Relaxed structures from a DFT study of HNMe2 adsorbed on TiN(111), with a full layer of F in the places of the next N

They can include metastable forms and reference structures, such as a clean host or a free molecule. Learned potentials proposed many of the starting structures, and made any amorphous part.

A slab (C2F12H7N37O12Ti48), relaxed in r2SCAN+rVV10 with the first 48 atoms held:
118
Lattice="10.3475 0 0 -5.1737 8.9612 0 0 0 30" pbc="T T F"
O 1.725 0 5
O 6.898 0 5
O -0.862 1.494 5
O 4.311 1.494 5
O 1.725 2.987 5
O 6.898 2.987 5
O -0.862 4.481 5
O 4.311 4.481 5
O -3.449 5.974 5
O 1.725 5.974 5
O -0.862 7.468 5
O 4.311 7.468 5
Ti 3.449 0 5.95
Ti 8.623 0 5.95
Ti 0.862 1.494 5.95
Ti 6.036 1.494 5.95
Ti -1.725 2.987 5.95
Ti 3.449 2.987 5.95
Ti 0.862 4.481 5.95
Ti 6.036 4.481 5.95
Ti -1.725 5.974 5.95
Ti 3.449 5.974 5.95
Ti -4.311 7.468 5.95
Ti 0.862 7.468 5.95
N 0 0 7.17
N 5.174 0 7.17
N 2.587 1.494 7.17
N 7.761 1.494 7.17
N 0 2.987 7.17
N 5.174 2.987 7.17
N -2.587 4.481 7.17
N 2.587 4.481 7.17
N 0 5.974 7.17
N 5.174 5.974 7.17
N -2.587 7.468 7.17
N 2.587 7.468 7.17
Ti 1.725 0 8.389
Ti 6.898 0 8.389
Ti -0.862 1.494 8.389
Ti 4.311 1.494 8.389
Ti 1.725 2.987 8.389
Ti 6.898 2.987 8.389
Ti -0.862 4.481 8.389
Ti 4.311 4.481 8.389
Ti -3.449 5.974 8.389
Ti 1.725 5.974 8.389
Ti -0.862 7.468 8.389
Ti 4.311 7.468 8.389
N 3.453 -0.001 9.626
N 8.628 0.004 9.636
N 0.86 1.497 9.626
N 6.036 1.494 9.614
N -1.719 2.989 9.624
N 3.451 2.99 9.635
N 0.863 4.481 9.614
N 6.034 4.489 9.626
N -1.724 5.981 9.636
N 3.458 5.976 9.626
N -4.311 7.469 9.621
N 0.86 7.473 9.624
Ti 5.184 0.015 10.87
Ti 2.577 1.478 10.868
Ti 7.745 1.508 10.866
Ti 0.009 3.003 10.868
Ti 5.192 2.982 10.867
Ti 2.573 4.493 10.869
Ti 7.754 4.469 10.868
Ti 0.02 5.968 10.867
Ti 5.186 5.994 10.88
Ti -2.606 7.48 10.88
Ti 2.578 7.456 10.866
Ti -5.153 8.952 10.881
N 6.898 2.984 12.024
N 1.721 5.972 12.023
N -3.456 8.95 12.045
N 6.882 0.007 12.088
N -0.855 1.504 12.11
N 4.324 1.489 12.091
N 1.714 2.995 12.09
N -0.849 4.471 12.089
N 4.317 4.491 12.109
N 6.885 5.988 12.111
N -0.855 7.479 12.111
N 4.331 7.463 12.113
Ti 3.389 0.033 13.178
Ti 0.922 1.459 13.177
Ti 6.067 1.545 13.173
Ti 3.436 2.965 13.168
Ti 8.559 3.011 13.176
Ti 6.09 4.433 13.175
Ti 0.892 4.533 13.173
Ti -1.728 5.949 13.166
Ti 3.379 5.999 13.174
Ti 0.919 7.425 13.178
Ti -4.276 7.522 13.242
Ti 3.424 8.945 13.164
F 5.138 5.921 14.338
F 5.183 0.009 14.353
F 10.276 0.089 14.417
F 7.774 1.488 14.438
F 0.003 2.998 14.354
F 5.156 2.996 14.435
F 2.603 4.469 14.435
F -0.011 5.982 14.437
F -2.471 7.455 14.421
F 2.604 1.522 14.489
F -2.571 4.499 14.482
F 2.604 7.49 14.49
N 6.025 7.471 16.532
H 0.972 0.593 16.716
H 6.06 5.383 16.689
H 5.025 7.491 16.698
H -2.712 6.174 16.793
H -2.659 8.697 16.808
C 6.587 6.25 17.088
C -3.711 8.66 17.103
H 6.545 6.211 18.188
H -3.75 8.688 18.204

A slab (C2F12H7N37O12Ti48), relaxed in r2SCAN+rVV10 with the first 48 atoms held:
118
Lattice="10.3475 0 0 -5.1737 8.9612 0 0 0 30" pbc="T T F"
O 1.725 0 5
O 6.898 0 5
O -0.862 1.494 5
O 4.311 1.494 5
O 1.725 2.987 5
O 6.898 2.987 5
O -0.862 4.481 5
O 4.311 4.481 5
O -3.449 5.974 5
O 1.725 5.974 5
O -0.862 7.468 5
O 4.311 7.468 5
Ti 3.449 0 5.95
Ti 8.623 0 5.95
Ti 0.862 1.494 5.95
Ti 6.036 1.494 5.95
Ti -1.725 2.987 5.95
Ti 3.449 2.987 5.95
Ti 0.862 4.481 5.95
Ti 6.036 4.481 5.95
Ti -1.725 5.974 5.95
Ti 3.449 5.974 5.95
Ti -4.311 7.468 5.95
Ti 0.862 7.468 5.95
N 0 0 7.17
N 5.174 0 7.17
N 2.587 1.494 7.17
N 7.761 1.494 7.17
N 0 2.987 7.17
N 5.174 2.987 7.17
N -2.587 4.481 7.17
N 2.587 4.481 7.17
N 0 5.974 7.17
N 5.174 5.974 7.17
N -2.587 7.468 7.17
N 2.587 7.468 7.17
Ti 1.725 0 8.389
Ti 6.898 0 8.389
Ti -0.862 1.494 8.389
Ti 4.311 1.494 8.389
Ti 1.725 2.987 8.389
Ti 6.898 2.987 8.389
Ti -0.862 4.481 8.389
Ti 4.311 4.481 8.389
Ti -3.449 5.974 8.389
Ti 1.725 5.974 8.389
Ti -0.862 7.468 8.389
Ti 4.311 7.468 8.389
N 3.458 0.002 9.626
N 8.624 0.006 9.636
N 0.861 1.499 9.624
N 6.037 1.495 9.621
N -1.72 2.986 9.626
N 3.454 2.991 9.636
N 0.862 4.481 9.615
N 6.033 4.484 9.626
N -1.722 5.978 9.635
N 3.455 5.976 9.624
N -4.311 7.468 9.615
N 0.86 7.476 9.626
Ti 5.185 0.02 10.879
Ti 2.58 1.482 10.868
Ti 7.743 1.506 10.88
Ti 0.01 3.002 10.87
Ti 5.194 2.978 10.88
Ti 2.572 4.495 10.866
Ti 7.751 4.465 10.866
Ti 0.018 5.969 10.869
Ti 5.182 5.99 10.87
Ti -2.601 7.48 10.869
Ti 2.58 7.456 10.868
Ti -5.154 8.955 10.866
N 6.892 2.976 12.046
N 1.724 5.971 12.025
N -3.452 8.959 12.025
N 6.885 0.013 12.109
N -0.857 1.505 12.11
N 4.329 1.488 12.11
N 1.711 2.994 12.089
N -0.849 4.477 12.09
N 4.319 4.491 12.11
N 6.888 5.984 12.09
N -0.857 7.476 12.11
N 4.324 7.459 12.089
Ti 3.382 0.023 13.175
Ti 0.915 1.451 13.176
Ti 6.065 1.545 13.235
Ti 3.429 2.971 13.166
Ti 8.565 3.023 13.176
Ti 6.096 4.447 13.177
Ti 0.894 4.531 13.174
Ti -1.739 5.95 13.17
Ti 3.386 5.998 13.176
Ti 0.916 7.421 13.175
Ti -4.284 7.521 13.174
Ti 3.445 8.935 13.166
F -0.03 8.908 14.338
F 10.334 0.01 14.439
F 7.864 1.488 14.419
F 0.009 2.995 14.353
F 5.117 3.073 14.42
F 2.602 4.474 14.439
F -0.018 5.983 14.435
F 5.177 5.986 14.353
F -2.571 7.457 14.435
F 2.594 1.516 14.482
F -2.574 4.503 14.494
F 2.602 7.486 14.482
N 6.022 1.462 16.579
H 7.803 0.372 16.745
H 4.121 0.624 16.744
H 4.151 2.39 16.735
H 1.151 8.368 16.748
H 6.499 2.327 16.809
C 6.775 0.336 17.106
C 4.666 1.501 17.102
H 6.79 0.296 18.207
H 4.62 1.497 18.202

A slab (C2F12H7N37O12Ti48), relaxed in r2SCAN+rVV10 with the first 48 atoms held:
118
Lattice="10.3475 0 0 -5.1737 8.9612 0 0 0 30" pbc="T T F"
O 1.725 0 5
O 6.898 0 5
O -0.862 1.494 5
O 4.311 1.494 5
O 1.725 2.987 5
O 6.898 2.987 5
O -0.862 4.481 5
O 4.311 4.481 5
O -3.449 5.974 5
O 1.725 5.974 5
O -0.862 7.468 5
O 4.311 7.468 5
Ti 3.449 0 5.95
Ti 8.623 0 5.95
Ti 0.862 1.494 5.95
Ti 6.036 1.494 5.95
Ti -1.725 2.987 5.95
Ti 3.449 2.987 5.95
Ti 0.862 4.481 5.95
Ti 6.036 4.481 5.95
Ti -1.725 5.974 5.95
Ti 3.449 5.974 5.95
Ti -4.311 7.468 5.95
Ti 0.862 7.468 5.95
N 0 0 7.17
N 5.174 0 7.17
N 2.587 1.494 7.17
N 7.761 1.494 7.17
N 0 2.987 7.17
N 5.174 2.987 7.17
N -2.587 4.481 7.17
N 2.587 4.481 7.17
N 0 5.974 7.17
N 5.174 5.974 7.17
N -2.587 7.468 7.17
N 2.587 7.468 7.17
Ti 1.725 0 8.389
Ti 6.898 0 8.389
Ti -0.862 1.494 8.389
Ti 4.311 1.494 8.389
Ti 1.725 2.987 8.389
Ti 6.898 2.987 8.389
Ti -0.862 4.481 8.389
Ti 4.311 4.481 8.389
Ti -3.449 5.974 8.389
Ti 1.725 5.974 8.389
Ti -0.862 7.468 8.389
Ti 4.311 7.468 8.389
N 3.455 0.002 9.625
N 8.627 0.005 9.636
N 0.861 1.499 9.625
N 6.035 1.494 9.617
N -1.718 2.988 9.625
N 3.451 2.991 9.636
N 0.863 4.48 9.617
N 6.035 4.488 9.624
N -1.722 5.98 9.636
N 3.456 5.977 9.625
N -4.311 7.469 9.617
N 0.859 7.474 9.624
Ti 5.182 0.015 10.873
Ti 2.578 1.48 10.87
Ti 7.744 1.508 10.87
Ti 0.01 3.001 10.872
Ti 5.195 2.984 10.869
Ti 2.574 4.497 10.87
Ti 7.754 4.467 10.866
Ti 0.02 5.968 10.87
Ti 5.183 5.989 10.872
Ti -2.601 7.482 10.874
Ti 2.576 7.456 10.865
Ti -5.154 8.957 10.875
N 1.723 -0.001 12.025
N 6.897 2.986 12.027
N 1.724 5.973 12.027
N 6.88 0.007 12.09
N -0.854 1.503 12.116
N 4.32 1.485 12.1
N 1.713 2.99 12.098
N -0.848 4.47 12.093
N 4.321 4.497 12.11
N 6.887 5.983 12.098
N -0.858 7.479 12.116
N 4.326 7.463 12.1
Ti 3.372 0.023 13.194
Ti 0.923 1.441 13.195
Ti 6.067 1.547 13.177
Ti 3.442 2.977 13.164
Ti 8.558 3.009 13.179
Ti 6.093 4.439 13.18
Ti 0.897 4.532 13.176
Ti -1.733 5.948 13.166
Ti 3.384 6.002 13.18
Ti 0.915 7.424 13.18
Ti -4.272 7.529 13.19
Ti 3.425 8.942 13.164
F 5.177 0.006 14.355
F 10.283 0.011 14.418
F 7.778 1.483 14.441
F 0.003 2.995 14.353
F 5.157 3.002 14.437
F 2.609 4.473 14.441
F -0.015 5.982 14.436
F 5.178 5.981 14.354
F -2.544 7.423 14.43
F 2.628 1.557 14.469
F -2.571 4.5 14.485
F 2.598 7.49 14.486
N 1.613 0.049 16.789
H -0.039 1.319 16.768
H 5.116 7.764 16.794
H 1.519 2.135 16.908
H -3.682 6.927 16.924
H 2.572 0.047 17.115
C 0.95 1.263 17.231
C -4.237 7.809 17.246
H 0.809 1.321 18.323
H -4.37 7.76 18.34

A slab (C2F12H7N37O12Ti48), relaxed in r2SCAN+rVV10 with the first 48 atoms held:
118
Lattice="10.3475 0 0 -5.1737 8.9612 0 0 0 30" pbc="T T F"
O 1.725 0 5
O 6.898 0 5
O -0.862 1.494 5
O 4.311 1.494 5
O 1.725 2.987 5
O 6.898 2.987 5
O -0.862 4.481 5
O 4.311 4.481 5
O -3.449 5.974 5
O 1.725 5.974 5
O -0.862 7.468 5
O 4.311 7.468 5
Ti 3.449 0 5.95
Ti 8.623 0 5.95
Ti 0.862 1.494 5.95
Ti 6.036 1.494 5.95
Ti -1.725 2.987 5.95
Ti 3.449 2.987 5.95
Ti 0.862 4.481 5.95
Ti 6.036 4.481 5.95
Ti -1.725 5.974 5.95
Ti 3.449 5.974 5.95
Ti -4.311 7.468 5.95
Ti 0.862 7.468 5.95
N 0 0 7.17
N 5.174 0 7.17
N 2.587 1.494 7.17
N 7.761 1.494 7.17
N 0 2.987 7.17
N 5.174 2.987 7.17
N -2.587 4.481 7.17
N 2.587 4.481 7.17
N 0 5.974 7.17
N 5.174 5.974 7.17
N -2.587 7.468 7.17
N 2.587 7.468 7.17
Ti 1.725 0 8.389
Ti 6.898 0 8.389
Ti -0.862 1.494 8.389
Ti 4.311 1.494 8.389
Ti 1.725 2.987 8.389
Ti 6.898 2.987 8.389
Ti -0.862 4.481 8.389
Ti 4.311 4.481 8.389
Ti -3.449 5.974 8.389
Ti 1.725 5.974 8.389
Ti -0.862 7.468 8.389
Ti 4.311 7.468 8.389
N 3.454 0.001 9.625
N 8.626 0.004 9.636
N 0.861 1.499 9.625
N 6.035 1.494 9.617
N -1.718 2.987 9.624
N 3.451 2.991 9.636
N 0.863 4.48 9.617
N 6.035 4.487 9.625
N -1.722 5.979 9.636
N 3.456 5.976 9.625
N -4.311 7.469 9.618
N 0.859 7.473 9.625
Ti 5.181 0.015 10.872
Ti 2.579 1.48 10.87
Ti 7.745 1.507 10.871
Ti 0.009 3 10.872
Ti 5.194 2.984 10.869
Ti 2.574 4.496 10.87
Ti 7.755 4.465 10.865
Ti 0.02 5.967 10.871
Ti 5.182 5.988 10.873
Ti -2.6 7.481 10.875
Ti 2.577 7.455 10.865
Ti -5.155 8.956 10.876
N 6.897 2.985 12.028
N 1.724 5.972 12.028
N -3.45 8.959 12.025
N 6.881 0.006 12.092
N -0.855 1.502 12.116
N 4.319 1.484 12.099
N 1.713 2.989 12.099
N -0.848 4.468 12.092
N 4.321 4.498 12.111
N 6.887 5.983 12.1
N -0.858 7.479 12.116
N 4.326 7.462 12.1
Ti 3.373 0.022 13.193
Ti 0.92 1.439 13.193
Ti 6.064 1.546 13.176
Ti 3.444 2.978 13.162
Ti 8.559 3.009 13.179
Ti 6.093 4.438 13.18
Ti 0.894 4.531 13.177
Ti -1.731 5.946 13.165
Ti 3.384 6.002 13.18
Ti 0.914 7.423 13.179
Ti -4.275 7.53 13.192
Ti 3.429 8.941 13.166
F 5.178 0.005 14.355
F 10.284 0.012 14.425
F 7.776 1.483 14.438
F 0.003 2.993 14.355
F 5.157 3.001 14.439
F 2.608 4.472 14.439
F -0.017 5.982 14.439
F 5.177 5.98 14.356
F -2.544 7.417 14.424
F 2.624 1.558 14.465
F -2.571 4.5 14.483
F 2.596 7.49 14.484
N 1.754 0.022 16.788
H 3.671 0.839 16.793
H 1.493 2.09 16.795
H 0 1.155 16.919
H -1.556 8.04 16.913
H -3.897 8.151 17.111
C 3.134 0 17.242
C 1.04 1.202 17.245
H 3.243 0.082 18.336
H 1.06 1.338 18.339

A slab (C2F12H7N37O12Ti48), relaxed in rev-vdW-DF2 with the first 48 atoms held:
118
Lattice="10.362 0 0 -5.181 8.9737 0 0 0 30.042" pbc="T T F"
O 1.727 0 5.007
O 6.908 0 5.007
O -0.863 1.496 5.007
O 4.317 1.496 5.007
O 1.727 2.991 5.007
O 6.908 2.991 5.007
O -0.863 4.487 5.007
O 4.317 4.487 5.007
O -3.454 5.982 5.007
O 1.727 5.982 5.007
O -0.863 7.479 5.007
O 4.317 7.479 5.007
Ti 3.454 0 5.958
Ti 8.635 0 5.958
Ti 0.863 1.496 5.958
Ti 6.045 1.496 5.958
Ti -1.727 2.991 5.958
Ti 3.454 2.991 5.958
Ti 0.863 4.487 5.958
Ti 6.045 4.487 5.958
Ti -1.727 5.982 5.958
Ti 3.454 5.982 5.958
Ti -4.317 7.479 5.958
Ti 0.863 7.479 5.958
N 0 0 7.18
N 5.181 0 7.18
N 2.591 1.496 7.18
N 7.772 1.496 7.18
N 0 2.991 7.18
N 5.181 2.991 7.18
N -2.591 4.487 7.18
N 2.591 4.487 7.18
N 0 5.982 7.18
N 5.181 5.982 7.18
N -2.591 7.479 7.18
N 2.591 7.479 7.18
Ti 1.727 0 8.401
Ti 6.908 0 8.401
Ti -0.863 1.496 8.401
Ti 4.317 1.496 8.401
Ti 1.727 2.991 8.401
Ti 6.908 2.991 8.401
Ti -0.863 4.487 8.401
Ti 4.317 4.487 8.401
Ti -3.454 5.982 8.401
Ti 1.727 5.982 8.401
Ti -0.863 7.479 8.401
Ti 4.317 7.479 8.401
N 3.458 0 9.64
N 8.639 0.004 9.648
N 0.861 1.499 9.64
N 6.045 1.496 9.631
N -1.722 2.993 9.639
N 3.456 2.994 9.647
N 0.864 4.487 9.631
N 6.042 4.494 9.64
N -1.726 5.988 9.648
N 3.461 5.984 9.64
N -4.317 7.479 9.635
N 0.862 7.483 9.639
Ti 5.189 0.013 10.885
Ti 2.583 1.484 10.881
Ti 7.759 1.507 10.882
Ti 0.007 3.004 10.884
Ti 5.196 2.986 10.881
Ti 2.579 4.497 10.882
Ti 7.766 4.477 10.88
Ti 0.016 5.978 10.882
Ti 5.19 5.998 10.892
Ti -2.605 7.489 10.889
Ti 2.585 7.468 10.879
Ti -5.164 8.967 10.89
N 6.896 0.005 12.105
N -0.858 1.504 12.124
N 4.328 1.492 12.106
N 1.719 2.998 12.105
N 6.908 2.989 12.053
N -0.853 4.48 12.105
N 4.322 4.495 12.124
N 1.725 5.981 12.053
N 6.897 5.992 12.119
N -0.858 7.487 12.125
N 4.331 7.474 12.12
N -3.458 8.967 12.067
Ti 3.406 0.024 13.195
Ti 0.91 1.467 13.194
Ti 6.069 1.537 13.193
Ti 3.443 2.972 13.19
Ti 8.584 3.012 13.194
Ti 6.088 4.45 13.193
Ti 0.887 4.528 13.192
Ti -1.733 5.961 13.188
Ti 3.399 6.002 13.194
Ti 0.909 7.444 13.196
Ti -4.291 7.52 13.236
Ti 3.437 8.958 13.188
F 5.188 0.006 14.401
F 0.003 2.999 14.401
F 5.157 5.945 14.386
F 10.315 0.063 14.452
F 2.601 1.513 14.508
F 7.783 1.492 14.469
F 5.168 3 14.468
F -2.58 4.5 14.505
F 2.604 4.479 14.468
F -0.009 5.991 14.469
F -2.514 7.47 14.452
F 2.602 7.493 14.511
N 6.032 7.473 16.765
H 1.027 0.588 16.916
H 6.003 5.376 16.908
H -2.743 6.118 16.958
H 5.028 7.521 16.952
H -2.618 8.664 16.968
C 6.576 6.23 17.295
C -3.668 8.654 17.302
H 6.577 6.18 18.405
H -3.666 8.7 18.412

A slab (C2F12H7N37O12Ti48), relaxed in vdW-DF2 with the first 48 atoms held:
118
Lattice="10.6041 0 0 -5.3021 9.1834 0 0 0 30.744" pbc="T T F"
O 1.768 0 5.124
O 7.069 0 5.124
O -0.883 1.531 5.124
O 4.418 1.531 5.124
O 1.768 3.061 5.124
O 7.069 3.061 5.124
O -0.883 4.592 5.124
O 4.418 4.592 5.124
O -3.535 6.122 5.124
O 1.768 6.122 5.124
O -0.883 7.653 5.124
O 4.418 7.653 5.124
Ti 3.534 0 6.098
Ti 8.837 0 6.098
Ti 0.883 1.531 6.098
Ti 6.186 1.531 6.098
Ti -1.768 3.061 6.098
Ti 3.534 3.061 6.098
Ti 0.883 4.592 6.098
Ti 6.186 4.592 6.098
Ti -1.768 6.122 6.098
Ti 3.534 6.122 6.098
Ti -4.418 7.653 6.098
Ti 0.883 7.653 6.098
N 0 0 7.348
N 5.302 0 7.348
N 2.651 1.531 7.348
N 7.953 1.531 7.348
N 0 3.061 7.348
N 5.302 3.061 7.348
N -2.651 4.592 7.348
N 2.651 4.592 7.348
N 0 6.122 7.348
N 5.302 6.122 7.348
N -2.651 7.653 7.348
N 2.651 7.653 7.348
Ti 1.768 0 8.597
Ti 7.069 0 8.597
Ti -0.883 1.531 8.597
Ti 4.418 1.531 8.597
Ti 1.768 3.061 8.597
Ti 7.069 3.061 8.597
Ti -0.883 4.592 8.597
Ti 4.418 4.592 8.597
Ti -3.535 6.122 8.597
Ti 1.768 6.122 8.597
Ti -0.883 7.653 8.597
Ti 4.418 7.653 8.597
N 3.537 -0.001 9.862
N 8.841 0.003 9.869
N 0.882 1.533 9.862
N 6.186 1.531 9.853
N -1.763 3.062 9.86
N 3.536 3.064 9.868
N 0.884 4.592 9.853
N 6.184 4.598 9.862
N -1.767 6.127 9.869
N 3.541 6.124 9.862
N -4.418 7.654 9.859
N 0.882 7.657 9.861
Ti 5.31 0.013 11.138
Ti 2.644 1.519 11.132
Ti 7.94 1.542 11.133
Ti 0.006 3.074 11.136
Ti 5.317 3.056 11.133
Ti 2.639 4.602 11.135
Ti 7.948 4.582 11.133
Ti 0.016 6.117 11.133
Ti 5.311 6.139 11.146
Ti 2.644 7.643 11.131
Ti -2.667 7.663 11.144
Ti -5.285 9.175 11.145
N 7.069 3.059 12.348
N 1.764 6.121 12.348
N 7.059 0.005 12.387
N -0.88 1.537 12.405
N 4.427 1.529 12.386
N 1.761 3.068 12.387
N -0.875 4.586 12.386
N 4.42 4.597 12.405
N 7.06 6.133 12.404
N -0.879 7.66 12.405
N 4.432 7.65 12.404
N -3.54 9.175 12.365
Ti 3.496 0.027 13.497
Ti 0.925 1.51 13.497
Ti 6.204 1.564 13.496
Ti 3.523 3.04 13.494
Ti 8.794 3.082 13.498
Ti 0.9 4.625 13.496
Ti 6.224 4.561 13.496
Ti -1.772 6.1 13.49
Ti 3.488 6.142 13.496
Ti 0.925 7.626 13.499
Ti 3.517 9.167 13.491
Ti -4.399 7.686 13.554
F 5.308 0.006 14.72
F 0.002 3.068 14.721
F 5.27 6.074 14.706
F 10.554 0.07 14.759
F 2.658 1.545 14.818
F 7.961 1.53 14.773
F 5.292 3.068 14.774
F -2.644 4.602 14.813
F 2.66 4.586 14.771
F -0.005 6.13 14.775
F -2.565 7.648 14.756
F 2.66 7.665 14.818
N 6.187 7.646 17.043
H 0.998 0.559 17.222
H 6.216 5.544 17.193
H -2.796 6.317 17.227
H -2.744 8.906 17.244
H 5.191 7.665 17.251
C 6.775 6.4 17.574
C -3.78 8.859 17.59
H 6.783 6.355 18.675
H -3.77 8.889 18.691
